At the r²SCAN+rVV10 level, an inhibitor layer of (tert-butyl)(dimethylamino)dimethylsilane (bound by SiMe2(tBu)(NMe2) → SiC8H20N* + ½ H2) on bare Ru(0001) (1.57 nm² cell, 0.6 molecules per nm²) shows a work function of 4.05 eV.
According to r²SCAN+rVV10, the reaction MoO2(acac)2 → C10H13MoO6* + H* (by C-H scission; MoO2(acac)2 = bis(acetylacetonato)dioxomolybdenum) at a full inhibitor layer of aniline (bound by aniline → C6H6N* + ½ H2; 2.7 per nm²), less one molecule per cell, on bare tungsten(110) (1.48 nm² supercell) (remark: not checked against measurements) has a transition-state energy (relative to the separated reactants) of -4.11 eV, an activation barrier (from the adsorbed state) of 0.81 eV, a shift of the transition-state energy by the inhibitor (inhibited less uninhibited surface, each at its best site) of 2.19 eV and a reaction energy (from the separated reactants to the adsorbed products) of -4.84 eV.
At the r²SCAN+rVV10 level, MoO2Cl2 adsorbed on a full inhibitor layer of octylphosphonic acid (bound by OctPO3H2 → PC8H18O3* + ½ H2; 5.0 per nm²), less one molecule per cell, on bare TiN(100) (1.78 nm² cell) (remark: its electronic state is in doubt) shows a shortest distance from the molecule's Cl to an inhibitor's H of 2.72 Å, a height of the precursor's Mo above the undisturbed layer's top heavy atom of -1.1 Å and a net Bader charge of the adsorbed molecule of -0.35 e.
At the transition-state theory on r²SCAN+rVV10 level, RuO4 adsorbed on bare copper(100) (1.01 nm² supercell) shows a Arrhenius activation energy of molecular desorption (250 °C) of 3.61 eV, a log10 of the prefactor of molecular desorption in s⁻¹ (250 °C) of 16.1, a log10 of the rate constant of molecular desorption in s⁻¹ (150 °C) of -26.9, a log10 of the rate constant of molecular desorption in s⁻¹ (250 °C) of -18.7, a log10 of the rate constant of molecular desorption in s⁻¹ (350 °C) of -13.1 and a log10 of the rate constant of molecular desorption in s⁻¹ (450 °C) of -9.1.
At the transition-state theory on HSE06-D3(BJ)//r²SCAN+rVV10 level, the reaction O-[C5H10F3Si]* + Hf(NMe2)4 → O-Hf(NMe2)3* + [C5H10F3Si]NMe2 (Hf(NMe2)4 = tetrakis(dimethylamido)hafnium) at a full inhibitor layer of (dimethylamino)dimethyl(3,3,3-trifluoropropyl)silane (bound by SiMe2(C2H4CF3)(NMe2) + H* → SiC5H10F3* + C2H7N; 1.7 per nm²) on non-crystalline HfO2 with 6.7 surface OH groups per square nanometer (in-plane cell area 1.19 nm², pressure of the gas 10 Pa) (remark: not checked against measurements; an unconfirmed saddle; one patch of a glass that a learned potential made; other bonds change too; with estimated vibrations) shows a log10 of the rate constant of the reaction from the adsorbed state in s⁻¹ (250 °C) of -7.1.
According to r²SCAN+rVV10, the reaction Mo(PhEt)2 → Mo(PhEt)* + PhEt (Mo(PhEt)2 = bis(ethylbenzene)molybdenum) on amorphous SiO2 with 4.1 Si-CH3 per nm² (1.45 nm² cell) (remark: not checked against measurements; may include the release of crowding strain; one patch of a glass that a learned potential made; the slab may have a lower form) has a reaction energy (from the separated reactants to the separated products) of 2.26 eV.
According to transition-state theory on optB88-vdW//r²SCAN+rVV10, the reaction Hf(OtBu)4 → Hf(OtBu)3* + OtBu* (Hf(OtBu)4 = tetrakis(tert-butoxo)hafnium) on clean (110) surface of NiAl (in-plane cell area 0.92 nm², pressure of the gas 10 Pa) (remark: r2SCAN+rVV10 missed its lab check on sticking probabilities; crowded by its periodic images; the saddle may be that of another motion; with estimated vibrations) has a log10 of the rate constant of the reaction from the adsorbed state in s⁻¹ (250 °C) of 0.6.
At the transition-state theory on rev-vdW-DF2//r²SCAN+rVV10 level, GaCl3 adsorbed on a full inhibitor layer of aniline (bound by aniline + OH* → C6H6N* + H2O; 4.5 per nm²) on amorphous Al2O3 with 7.2 OH per nm² (1.11 nm² cell, gas at 10 Pa) (remark: not checked against measurements; one patch of a glass that a learned potential made; the slab has a lower form; with estimated vibrations) shows a log10 of the equilibrium fractional coverage by the intact molecule, ignoring reactions (250 °C) of -10.9.
According to r²SCAN+rVV10, the reaction [C6H5O]* + HfCl4 → Cl* + [C6H5O]HfCl3 at a full inhibitor layer of phenol (bound by phenol → C6H5O* + H*; 1.7 per nm²) on amorphous Si3N4 with 4.3 NH2 and 4.3 NH per nm² (1.16 nm² cell) (remark: not checked against measurements; its edge-sharing tetrahedra may be unusually reactive; one patch of a glass that a learned potential made; the slab has a lower form) has a transition-state energy (relative to the separated reactants) of 0.13 eV, an activation barrier (from the adsorbed state) of 2.10 eV, a reaction energy (from the separated reactants to the adsorbed products) of -0.69 eV and a reaction energy (from the separated reactants to the separated products) of 0.44 eV.
At the HSE06-D3(BJ)//r²SCAN+rVV10 level, the reaction O-H* + MoO2Cl2 → O-MoO2Cl* + HCl at a full inhibitor layer of pyridine (bound by pyridine → C5H4N* + H*; 2.0 per nm²) on amorphous MoO3 surface bearing 4.1 OH groups per square nanometer, a model of the native oxide on Mo metal (1.46 nm² supercell) (remark: not checked against measurements; from a constrained structure, not a true saddle; one patch of a glass that a learned potential made) shows a transition-state energy (relative to the separated reactants) of -0.80 eV and a shift of the transition-state energy by the inhibitor (inhibited less uninhibited surface, each at its best site) of -1.06 eV.
At the transition-state theory on r²SCAN+rVV10 level, tetrakis(dimethylamido)hafnium adsorbed on a full inhibitor layer of butylphosphonic acid (bound by BuPO3H2 → PC4H10O3* + ½ H2; 5.4 per nm²) on bare Co(0001) (1.47 nm² cell, gas at 10 Pa) (remark: not checked against measurements; with estimated vibrations) shows a log10 of the equilibrium fractional coverage by the intact molecule, ignoring reactions (250 °C) of -10.5.
According to transition-state theory on rev-vdW-DF2//r²SCAN+rVV10, the reaction [C6H5N]H* + HfCl4 → [C6H5N]HfCl3* + HCl at a full inhibitor layer of aniline (bound by aniline → C6H6N* + ½ H2; 3.4 per nm²) on bare WC(0001) with W termination (in-plane cell area 0.88 nm², pressure of the gas 10 Pa) (remark: not checked against measurements; from a constrained structure, not a true saddle; the layer has a lower form; the products lie above the transition state; with estimated vibrations) has a log10 of the rate constant of the reaction from the adsorbed state in s⁻¹ (250 °C) of 1.5.
At the r²SCAN+rVV10 level, tricarbonyl(trimethylenemethane)ruthenium adsorbed on a full inhibitor layer of aniline (bound by aniline → C6H6N* + ½ H2; 3.9 per nm²) on Mo(110)-(2×1)-O (0.5 ML, threefold hollow sites) (1.82 nm² supercell) shows a shortest distance from the molecule's O to an inhibitor's H of 2.32 Å and a height of the precursor's Ru above the undisturbed layer's top heavy atom of 2.4 Å.
At the transition-state theory on HSE06-D3(BJ)//r²SCAN+rVV10 level, the reaction Si-H* + HfCp(NMe2)3 → Si-Hf(C5H5)(NMe2)2* + HNMe2 (HfCp(NMe2)3 = (cyclopentadienyl)tris(dimethylamido)hafnium) on H-terminated Si0.5Ge0.5(100)-(2×1) (one H per dimer atom) (in-plane cell area 1.22 nm², pressure of the gas 10 Pa) (remark: r2SCAN+rVV10 missed its lab check on sticking probabilities; one random arrangement of the alloy; with estimated vibrations) shows a log10 of the rate constant of the reaction from the adsorbed state in s⁻¹ (250 °C) of 7.5.